PET-OMat-S (machine-learned potential) predicts that intermetallic ScNbFe4 in #187 has a lowest optical phonon at the zone centre (negative if imaginary) of 92.35 cm⁻¹.
MACE-MPA-0 (machine-learned potential) predicts that Ba2NdPaO6 (barium neodymium protactinium oxide) in #225 has a lowest optical phonon at the zone centre (negative if imaginary) of -159.8 cm⁻¹.